First-principles data

compound	symmetry	system	theory	remark	formation energy E_f [eV]
Ba2Zn4Ga3Si	P-4m2	neutral zinc monovacancy (site 3 of 3), 30-atom cell, from the pure elements	DFT-PBEsol	-	1.05
Y2AuZn5	P21/m	neutral yttrium-on-gold antisite defect, 32-atom cell, from the pure elements	TM	doubtful: it includes the strain energy of another functional's geometry	2.34
Cs2MnF2Cl4	I4/mmm	neutral Mn vacancy, 36-atom cell, from the pure elements	hybrid DFT (HSE06)	doubtful: it includes the strain energy of another functional's geometry	12.17
TaTi7Si7Ge	Pm	neutral silicon monovacancy (site 3 of 7), 32-atom cell, from the pure elements	optB88-vdW	doubtful: it includes the strain energy of another functional's geometry	1.21
Mn4SnSb3	P-6m2	neutral manganese monovacancy (next to 2 Mn and 6 Sb), 32-atom cell, from the pure elements	DFT-PBEsol	-	0.17
Nb3Mo3CN5	P3m1	neutral carbon-on-nitrogen antisite defect (site 5 of 5), 48-atom cell, from the pure elements	MS-B86bl	doubtful: it includes the strain energy of another functional's geometry	0.39
La2Zn4SnGe3	P-4m2	neutral germanium monovacancy (5-fold site), 30-atom cell, from the pure elements	AM05	doubtful: it includes the strain energy of another functional's geometry	0.02
Pt7Ge	Fm-3m	neutral germanium monovacancy, 32-atom cell, Pt-rich	DFT-PBEsol	-	0.45
ZrBi	P213	neutral bismuth monovacancy, 32-atom cell, Zr-rich	r2SCAN+D3(BJ)-ATM+SOC	doubtful: it includes the strain energy of another functional's geometry	1.92
Na2LiRhCl6	R3	neutral Rh interstitial, 30-atom cell, from the pure elements	PET-OMat-S (machine-learned potential)	-	2.75
Mo10Si5P	C2	neutral molybdenum monovacancy (15-fold site), 32-atom cell, from the pure elements	hybrid DFT (HSE06)	doubtful: it includes the strain energy of another functional's geometry	1.64
Cu3TeS3F	R3m	neutral S vacancy, 32-atom cell, from the pure elements	DFT (r2SCAN)	doubtful: it includes the strain energy of another functional's geometry	1.42